rhombohedral SrAsH [R3m], neutral native H interstitial, vs. pure elements, 36 atoms/cell / r2SCAN+SOC (remark: doubtful: it includes the strain energy of another functional's geometry) / defect formation energy 1.34 eV
hexagonal Al5V(10-10) [P6322], slab thickness = 12.6 Å / LDA / density of states within about 0.2 eV of the Fermi level 0.510 states/eV per atom / spin polarisation near the Fermi level -6.88 % / largest spin moment on one atom 2.638 μB
Hf6CoPd2 [Amm2], (010) surface, 6.9 Å film / BEEF-vdW / work function 4.17 eV
tetragonal Zn2NbTi [P4/mmm], neutral Ti vacancy, 32-site supercell / r2SCAN+SOC / density of states within about 0.4 eV of the Fermi level 0.716 states/eV per atom
HfTaGe [I4/mmm], (100) surface, 7.7 Å film / SOGGA (remark: doubtful: it includes the strain energy of another functional's geometry) / surface energy 2.70 J/m²
tetragonal UCs2I4Br2 [I4/mmm] / TPSSh / calculated band gap 1.65 eV
orthorhombic ordered In0.625Al0.375Sb [Amm2], Sb-site Se (site 4 of 6), 1 in every 16 substituted / r2SCAN+D3(BJ) (remark: doubtful: it includes the strain energy of another functional's geometry) / substitution energy -0.09 eV
perovskite ZnGeO3 [Pnma] / HSEsol / calculated widest gap near the Fermi level 4.231 eV / calculated gap between filled and empty levels 4.231 eV